When the point defect Lu_Hf (site 1 of 2) in SnHfS4 (space group P3m1) (on 1 of 6 sublattice sites) is calculated with rVV10 (remark: doubtful), the ΔE_sub is 0.37 eV. We ran rev-vdW-DF2 on Sb substituting for Te (site 3 of 3) in Pt5Se7Te3 (space group P1) (1 in 6) and found that its average DOS within approximately ±0.4 eV of the Fermi level is 0.283 states/eV per atom.